First-principles data

We ran PBEsol on Sc3GaN4 (space group Pmmm, #47) and found that its bulk elastic modulus is 213 GPa.